HSE06 run on alpha-aluminum oxide (R-3c), yttrium-zinc pair (Y_{Al}–Zn_{Al}), charge 0, spin 1/2, about C1 symmetry, nucleus: Al with 6 O at 1.85 to 1.96 Å, 1.92 Å from the atom with the most spin finished: ²⁷Al C_Q = 3.66 MHz, nuclear quadrupole coupling asymmetry η = 0.82, integrated spin magnetization in the atom's Voronoi volume = -0.003 electrons, atomic s spin population ρ_s (PAW sphere) = -0.002 electrons, p contribution to the site's PAW-sphere spin magnetisation = -0.003 electrons
HSE06 run on w-aluminum nitride, chromium substitutional on aluminum, charge -2, spin 5/2, about C3v symmetry, nucleus: Al with 4 N at 1.82 to 1.92 Å, 3.0 Å from the atom with the most spin, mean of 3 alike finished: ²⁷Al C_Q = -6.63 MHz, nuclear quadrupole coupling asymmetry η = 0.51, integrated spin magnetization in the atom's Voronoi volume = 0.026 electrons, atomic s spin population ρ_s (PAW sphere) = 0.001 electrons, p contribution to the site's PAW-sphere spin magnetisation = 0.003 electrons, integrated d spin density inside the atomic PAW sphere = 0.004 electrons